Computed values

crystal; symmetry; method; result
C4H7N3O2; P21/c; r2SCAN with spin–orbit coupling; r2SCAN gap with the coupling 3.92 eV
Cs2Cu3TiF12; P21/c; r2SCAN+U; volume 16 Å³ per atom